Computed values

Task: estimate the PBEsol result for orthorhombic Rh3Cu3Ag [Cmcm].
Answer: V/N 13.1 A^3/atom

Task: estimate the HISS result for the (11-20) face of rhombohedral CsScS2 [R3m] (film thickness 5.7 Å).
Answer: CBM depth below vacuum 1.52 eV

Task: estimate the r²SCAN50 result for a neutral Ba-site vacancy (VBa) (next to 2 S, 3 Se and 1 Te) in monoclinic Ba6SSe3Te2 [C2/m] (36-atom supercell) (remark: doubtful).
Answer: total spin moment per cell 2 μ_B

Task: estimate the rMS-RPBEl result for substitutional Ag on the Mn site (AgMn) in tetragonal MnFePd3Ni3 [P4mm] (sublattice concentration 1/4) (remark: doubtful: it includes the strain energy of another functional's geometry).
Answer: substitutional energy 1.41 eV

Q: What does GFN1-xTB (tight binding) give for a neutral S-site vacancy (v(S)) (site 2 of 7) in monoclinic W3VS7Se [Pm] (24-atom supercell) (remark: doubtful: it relaxed to a cell whose proportions differ from the given one's by over 8%)?
A: The electronic DOS in a window of about ±0.4 eV centered on the Fermi energy is 0.446 states/eV per atom.

Q: What does PET-OMAD-S (machine-learned potential) give for orthorhombic InGa3AsBiSb2 [Fmm2]?
A: The polycrystalline shear wave velocity is 1.917 km/s and the θ_D from the mean sound velocity is 207.0 K.

Task: estimate the LDA result for a neutral Si-site vacancy (VSi) in tetragonal Fe3Si [P4/mmm] (supercell size: 32 atoms, chemical potential limit: Fe-rich).
Answer: formation enthalpy 2.21 eV

Q: What does MACE-MPA-0 (machine-learned potential) give for a neutral Sb-site vacancy (VSb) (site 1 of 2) in monoclinic La5YSb6 [C2/m] (36-atom supercell, elemental reference states)?
A: The formation enthalpy is 2.71 eV.

Task: estimate the PBEsol result for neutral Li at an interstitial site (Li(i)) in monoclinic RbScCr2O8 [C2/m] (36-atom supercell, elemental reference states).
Answer: formation enthalpy -1.82 eV

Q: What does MACE-MPA-0 (machine-learned potential) give for orthorhombic La2Y2PtCu3 [Pmm2]?
A: The G_H is 19.54 GPa, the polycrystalline Young's modulus (Hill) is 52.77 GPa, the highest Γ-point phonon frequency of the simulation cell is 138.9 cm-1, the enthalpy of mixing ΔH_mix from the Pmm2 end members Y4PtCu3 and La4PtCu3 is 9.481 meV per atom, the Poisson's ratio (Voigt–Reuss–Hill average) is 0.350 and the isotropic aggregate V_P is 3.391 km/s.

Q: What does LDA give for trigonal GaAlSeS [P-3m1]?
A: The V/N is 22.3 A^3/atom.

Task: estimate the r2SCAN result for trigonal HfPt2O6 [P-31m] (remark: doubtful).
Answer: conduction-band effective mass 0.80 m_e

Q: What does HSE06+D3 give for substitutional Mg on the Hf site (MgHf) in monoclinic HfS3 [P21/m] (25% Mg doping) (remark: doubtful: the cells may be in different spin or electronic states, so their differences needn't come from the stated change)?
A: The average bond length at the dopant site (8 nearest neighbors) is 2.855 angstrom and the relative change in volume per atom is 4.647 %.

Q: What does LDA give for the (100) surface of Sb2Te3 [Fdd2] (9.9 Å film)?
A: The work function φ is 4.60 eV.
Experiment gives Sb2Te3 (R-3m) a work function of 4.45 eV (bulk material value).

Q: What does PBEsol give for a neutral Nb-site vacancy (VNb) (site 2 of 4) in orthorhombic Nb8RuAl3C4 [Imm2] (32-atom supercell, elemental reference states)?
A: The formation enthalpy is 3.93 eV.

Q: What does r2SCAN give for the (100) face of tetragonal Mn2FeNi [I-4m2] (film thickness 5.2 Å)?
A: The electronic DOS in a window of about ±0.2 eV centered on the Fermi energy is 0.648 states/eV per atom, the spin polarisation near the Fermi level is -49.27 % and the highest spin moment of any atom is 4.174 μ_B.